{"compound": "Zr3Sn", "space_group": "Pmmn", "method": "r2SCAN", "electron-phonon resistivity at 300 K [uOhm cm]": 96}
{"compound": "In4AlP3As2", "space_group": "R3m", "method": "HSE06", "calculated band gap [eV]": 1.1}
{"compound": "rhombohedral BiAsSeTe2", "space_group": "R-3m", "method": "rVV10", "remark": "without LO-TO splitting", "highest Γ-point phonon frequency [1/cm]": 182}
{"compound": "monoclinic Cd6S2Te3Se", "space_group": "Cm", "method": "B3LYP", "calculated band gap [eV]": 1.3}
{"compound": "orthorhombic Cd2Al", "space_group": "Cmmm", "method": "PBEsol", "electronic density of states near the Fermi level (within about 0.2 eV) [states/eV per atom]": 0.326}
{"compound": "trigonal In2GaAlP4", "space_group": "P3m1", "system": "P = 2 GPa", "method": "PBEsol", "calculated band gap [eV]": 0.8, "experimental value": "Al0.25Ga0.25In0.5P (alloy, F-43m) at ambient pressure: band gap 2.25 eV (disordered alloy, at direct-indirect crossover composition)"}
{"compound": "orthorhombic Mo2Pb3Sb", "space_group": "Fmm2", "system": "at the lattice parameters of Mo2Sn3Sb", "method": "SOGGA11", "electronic density of states near the Fermi level (within about 0.2 eV) [states/eV per atom]": 0.543}
{"compound": "rhombohedral KMg4Sb3", "space_group": "R-3m", "system": "(0001) biaxial strain, ε∥ = +3%, ε⊥ = 0", "method": "DD-r2SCANH", "calculated band gap [eV]": 1.5}
{"compound": "Mg2Cd2Te3S", "space_group": "Cm", "method": "HSE06", "average electron effective mass [m₀]": 0.17}
{"compound": "cubic Cs3SO4F", "space_group": "P-43m", "method": "SevenNet-l3i5 (machine-learned potential)", "Voigt–Reuss–Hill shear modulus [GPa]": 11.50, "Hill Young's modulus EH [GPa]": 29.69, "c11 [GPa]": 37.91, "c12 [GPa]": 16.54, "c44 [GPa]": 12.07, "VRH Poisson's ratio": 0.291}
{"compound": "TiNi2", "space_group": "Cmcm", "method": "HSE06", "cell volume per atom [Å3/atom]": 12}
{"compound": "monoclinic Ag2InGaF6", "space_group": "C2/m", "method": "B1WC", "calculated band gap [eV]": 1.2}